First-principles data

r2SCAN gives rhombohedral BaK2Mo2O8 [#166] a volume of 17.1 Å³ per atom.
r2SCAN predicts that tetragonal Ba2CuO6U [#87] has a volume of 14.9 Å³ per atom.